Compound, System, Functional, Remark, (+2/+1) charge transition level above the VBM of 4H-SiC [eV]
interstitial C near the interface of SiO2 on 4H-SiC(1-100), "5.1 Å into the amorphous SiO2 from interface 2, bonded to 1 O + 1 Si at charge +2, bonded to 1 O + 2 Si at charge -2", r²SCAN, one site in one model; a metastable level in HSE06; includes a wider rearrangement of the stack; the defect moves or rebonds away from this site; not converged with the cell's size; the same calculation in HSE06 missed its lab check, 0.72